Sn3Au6Pd7 in No. 123, neutral Sn-on-Au antisite (site 3 of 3), 32-atom supercell, referenced to the pure elements | r2SCAN+SOC (remark: doubtful: it includes the strain energy of another functional's geometry) | formation energy E_f: 0.18 eV